DFT results

- In3Ga2B2P7 (R3m, #160): DFT-PBEsol elastic tensor component C44 41.22 GPa, Hill-averaged Poisson ratio 0.290, empirically estimated Vickers hardness 6.087 GPa, polycrystalline longitudinal sound velocity 5.605 km/s, transverse sound velocity vt of the polycrystalline aggregate 3.049 km/s, elastic-constant Debye temperature TD 374.6 K
- CsScTe2 (P63/mmc, #194): PET-MAD-S 1.6 (machine-learned potential) elastic tensor component C44 21.37 GPa, Hill-averaged Poisson ratio 0.236, polycrystalline longitudinal sound velocity 3.418 km/s, transverse sound velocity vt of the polycrystalline aggregate 2.008 km/s, elastic-constant Debye temperature TD 200.6 K